Simulation summary

Q: What does r²SCAN give for Ba$_{2}$BiKO$_{5}$ (space group Immm) (-3% biaxial strain in the (010) plane)?
A: The longest distance from K to its first shell of neighbours is 3.324 Å and the strain normal to the (010) plane is 2.609 %.

Task: estimate the HSE result for Hf$_{3}$InIr$_{6}$Mg$_{2}$ (space group Immm).
Answer: computed band gap 0.0 eV

Task: estimate the DFT-LDA result for ZnHfN2 (space group I-42d).
Answer: volume 13 Å³/atom

Task: estimate the HSE result for Ag$_{2}$CuIn (space group I4/mmm).
Answer: formation energy 0.0 eV/atom

Task: estimate the GGA-PBEsol result for Mg$_{4}$O$_{3}$S$_{2}$Sr (space group Cm) (remark: doubtful).
Answer: hole mass (harmonic mean over directions) 0.951 m_e

Q: What does r²SCAN give for AsBiPb$_{2}$Sb$_{2}$Zn$_{2}$ (space group P1)?
A: The density of states within about 0.4 eV of the Fermi level is 0.160 states/eV per atom, the highest zone-centre vibration of the computed cell is 223.9 cm⁻¹ and the energy of mixing from ZnPbAsSb and ZnPbBiSb in the Cc structure is 4.687 meV/atom.

Task: estimate the WC result for AlGa$_{6}$N$_{8}$Y (space group P-42m).
Answer: mean electron effective mass 0.20 m_e

Task: estimate the SCAN+rVV10 result for Ag2 Be1 Pb1 Se4 (space group I-4) (remark: doubtful: the gap is so narrow that the bands may be crossed or inverted).
Answer: computed smallest direct gap 0.082 eV

Q: What does PET-OMat-S (machine-learned potential) give for ZrAu2Ga (space group Fm-3m)?
A: The shear modulus (Hill average) is 11.32 GPa, the Young's modulus (Hill average) is 32.96 GPa, the elastic constant C11 is 128.4 GPa, the elastic constant C12 is 123.0 GPa, the elastic constant C44 is 26.20 GPa and the Poisson's ratio (Hill average) is 0.456.

Q: What does DFT-LDA give for MgO$_{6}$Sn$_{2}$W (space group R3)?
A: The computed smallest direct gap is 2.051 eV.

Task: estimate the r²SCAN result for L21 Co$_{2}$FeSn.
Answer: lattice constant a 5.962 Å, density 9.165 g/cm³ and mean distance to the nearest neighbour 2.582 Å

Task: estimate the vdW-DF-C09 result for CaN$_{2}$ (space group I4/mmm).
Answer: density of states within about 0.2 eV of the Fermi level 0.441 states/eV per atom, mean Fermi velocity 5.535 10⁵ m/s, Drude plasma energy (mean over directions) 5.579 eV, Drude plasma energy (in the basal plane) 4.623 eV, Drude plasma energy (along c) 7.116 eV and resistivity times mean free path, ρλ (mean over directions) 9.708 10⁻¹⁶ Ω m²

Q: What does HSE give for AsCaMgPSr (space group Cmc2$_{1}$)?
A: The lattice constant a is 4.310 Å, the lattice constant b is 16.63 Å, the lattice constant c is 7.258 Å, the density is 3.293 g/cm³, the mean distance to the nearest neighbour is 2.758 Å and the shortest distance from Sr to its first shell of neighbours is 3.080 Å.

Q: What does HISS+SOC give for CdCuFTe (space group P4/nmm)?
A: The volume is 18 Å³/atom.

Q: What does r²SCAN give for CrB-type GeY (space group Cmcm) (+1.6% biaxial strain in the (001) plane, other dimensions held)?
A: The lowest optical phonon at the zone centre (negative if imaginary) is 103.0 cm⁻¹.

Task: estimate the HSE result for Al$_{5}$NbNi$_{4}$ (space group P4/mmm).
Answer: formation energy -0.7 eV/atom